Computed values

| Crystal | Symmetry | Case | Functional | Remark | Result |
|---|---|---|---|---|---|
| free-standing (-111) slab of monoclinic (P21/c) HfO<sub>2</sub> with 6 cation layers | - | 1 substitutional Ba (Hf site, second cation layer) and 1 V_O per 44 Å² supercell, clean slab | one-shot HSE06 on r2SCAN+rVV10 orbitals and geometries | not checked against measurements | solution energy (taking up rock-salt BaO and giving off monoclinic HfO2) 1.874 eV per Ba |
| ionizing electron–BF(OH)<sub>2</sub> collision producing BF(OH) + OH⁺ + 2e in the gas phase | - | - | CCSD(T)//ωB97X-D3(BJ) | not checked against measurements | thermochemical reaction threshold ΔE(0 K) 19.28 eV |
| atomic O on the Si-terminated C54-TiSi2(111) surface | - | axes a < b < c, 1.5 O atoms/nm², most stable site | BEEF-vdW on rescaled rev-vdW-DF2 geometries | the same calculation in rev-vdW-DF2 missed its lab check on pure metals; the clean surface is partly reconstructed | formation energy of adsorbed O from H<sub>2</sub>O(g) with H<sub>2</sub>(g) as by-product (negative means exothermic) -1.07 eV |
| Si | Fd-3m, cubic | uniaxial tension along [111] superimposed on a constant hydrostatic pressure of 4 GPa, other stress components relaxed, stress and strain relative to the hydrostatic state | GGA-PBEsol | not checked against measurements | ideal tensile strength (ITS, first local maximum in true stress) 24.4 GPa; engineering tensile strain at peak stress 20 % |
| wurtzite-structure AlN with 33.3% of its cation sites occupied by Y | - | (0001) film, biaxial strain ε = +2%, one Al<sub>32</sub>Y<sub>16</sub>N<sub>48</sub> quasirandom cell, no domain walls | r²SCAN | not checked against measurements | C11 240 GPa; C12 117 GPa; C13 112 GPa; C33 208 GPa; C44 89 GPa |
| InP (F-43m) with Be on 3.12% of the In sites (6.1×10²⁰ cm⁻³) | - | periodic array of neutral dopants, at the undoped r2SCAN+rVV10 lattice, no spin-orbit coupling | TASK on r2SCAN geometries | not checked against measurements | VBM shift upon doping, with host-core alignment 0.041 eV; spectral weight retained by the valence band edge 98 %; Be contribution to the valence band maximum 0.3 %; ΔE<sub>C</sub> on doping (host-core aligned) 0.040 eV; Bloch spectral weight of the CB edge 99 %; Be contribution to the conduction band minimum 0.7 % |
| TiO<sub>2</sub> in the rutile structure with Gd on 1 of the Ti sites and H on 1 of the interstitial sites in 8 formula units | - | lowest-energy configuration found, relaxed to zero stress, space group P1, ideal rutile axes with a ≤ b, single domain at 0 K and constant strain | DFT-LDA | the same calculation in r2SCAN+rVV10 missed its lab check; the cell is polar, so this may be a frozen ferroelectric's response; undoped rutile TiO2 comes out much too soft | static relative permittivity ε<sub>r</sub> (lowest principal value) 32.4; median eigenvalue of the static permittivity tensor ε<sub>s</sub> 64.3; largest principal zero-frequency dielectric constant 80.8 |
| gas-phase reaction SiH3Br → SiH2Br + H | - | - | a collision-limit estimate on r2SCAN-D4//PBE0-D3(BJ) | not checked against measurements | log10 of the upper-bound first-order rate constant (s⁻¹) in the high-pressure limit at 200 °C -22.6; log10 of the upper-bound first-order rate constant (s⁻¹) in the high-pressure limit at 300 °C -15.6; log10 of the upper-bound first-order rate constant (s⁻¹) in the high-pressure limit at 400 °C -10.7 |
| a-InGaZnO<sub>4</sub> | - | O atom (bonded to 1 In, 1 Ga and 2 Zn at 1.87 to 2.43 Å), quenched, defect-free, sample ID 8 | LAK on r2SCAN geometries | such values missed their lab check; a learned potential made the glass | nuclear quadrupole coupling constant C_Q of ¹⁷O -3.14 MHz |
| amorphous SiO<sub>2</sub> with 4.1×10¹⁴ OH/cm² | - | RuO4 adsorbed on a full inhibitor layer of pivalic acid (bound by tBuCOOH + OH* → C5H9O2* + H2O; 2.8 per nm²), less one molecule per cell,, 1.45 nm² supercell | transition-state theory on optB88-vdW//r2SCAN+rVV10 | not checked against measurements; one patch of a glass that a learned potential made; the slab has a lower form; with estimated vibrations | Arrhenius activation energy of molecular desorption at 250 °C 0.55 eV; lg(k<sub>des</sub>/s⁻¹), molecular desorption, T = 150 °C 8.8; lg(k<sub>des</sub>/s⁻¹), molecular desorption, T = 250 °C 10.1; lg(k<sub>des</sub>/s⁻¹), molecular desorption, T = 350 °C 11.0 |
| (H<sub>2</sub>)_i in a-InGaO (In:Ga = 1:5) | - | sites beside voids, averaged | HSE06 (relaxed in HSE06) | a learned potential made the glass; not checked against measurements | lowest single-hop diffusion barrier for H<sub>2</sub> (q = 0) 0.96 eV; minimum activation energy for one-step splitting of H<sub>2</sub> into one metal-bonded H and one OH group at charge 0 0.85 eV |
| the gas-phase reaction PH2(tBu) + H2O → PH2(OH) + isobutane | - | - | r2SCAN-D4//PBE0-D3(BJ) | not checked against measurements | molar enthalpy of reaction, Δ_rH_m, at 298 K -7.4 kJ/mol |
| CHNH<sub>2</sub> on the Mo/Si-terminated (110) surface of tetragonal MoSi<sub>2</sub> | - | - | r2SCAN+rVV10//rev-vdW-DF2 | the same calculation in rev-vdW-DF2 missed its lab check | formation energy (gas-phase references: CH<sub>4</sub>, NH<sub>3</sub>, H<sub>2</sub>) 0.94 eV |
| wurtzite-structure ZnO with 16.7% of its cation sites occupied by Mg | - | (0001)-oriented film at -1% epitaxial strain, biaxial, one Zn<sub>40</sub>Mg<sub>8</sub>O<sub>48</sub> special quasirandom structure, uniform switching through the hexagonal layered (h-BN-type) phase | DFT-LDA | - | P<sub>s</sub> = ΔP/2 along the c axis 91.2 μC/cm² |
| clean anatase TiO<sub>2</sub>(101) with adsorbed HfI<sub>4</sub> | - | non-dissociative adsorption, θ = 0.86 nm⁻² | ωB97M-V//r2SCAN+rVV10 | not checked against measurements | binding energy to the surface (negative if bound) -2.69 eV |
| tetragonal (P42/nmc) ZrO2 with N on 3.12% of the anion sites and F on 3.12% of the anion sites | - | supercell of Zr<sub>32</sub>O<sub>60</sub>N<sub>2</sub>F<sub>2</sub>, σ<sub>ij</sub> = 0 for all components | r2SCAN+rVV10 | - | mean Z* of Zr 5.40 e; mean Z* of O -2.71 e; mean Z* of N -3.36 e; mean Z* of F -1.66 e |